* RbK2TlI4 (space group P2/m): PBEsol K0 13 GPa
* tetragonal Cd2ScGe (space group P4/mmm): PBEsol K0 80 GPa
* cubic TaIrSn (space group F-43m): PBEsol K0 200 GPa
* tetragonal CuAuIn4 (space group P4/mmm): PET-OMat-S (machine-learned potential) K0 53 GPa
* monoclinic ordered Cd0.25Zn0.75Se0.5Te0.5 (space group Cm): PBEsol K0 53 GPa
* Pt2MgGa (space group P4/mmm): PET-OMAD-S (machine-learned potential) K0 148 GPa
* orthorhombic K3AgCl4 (space group Cmmm): PBEsol K0 17 GPa
* cubic FeRuRhGe (space group F-43m): MACE-MPA-0 (machine-learned potential) K0 239 GPa
* NbV5 (space group P-3m1): PBEsol K0 191 GPa
* PtTa2S4Se2 (space group C2/m): rVV10 K0 46 GPa
* trigonal LaZrAu2Ge2 (space group P-3m1): HSE06 K0 105 GPa
* CoGa2 (space group P4/mmm): MACE-MPA-0 (machine-learned potential) K0 125 GPa
* Mg4Hg3O7 (space group I4/mmm): PBEsol K0 120 GPa
* monoclinic SrGe4O9 (space group C2): HSE06 K0 125 GPa
* monoclinic K2SnHfTe4 (space group P2/m): PBEsol K0 30 GPa
* hexagonal MgCdZnTe3 (space group P63mc): PET-OMAD-S (machine-learned potential) K0 40 GPa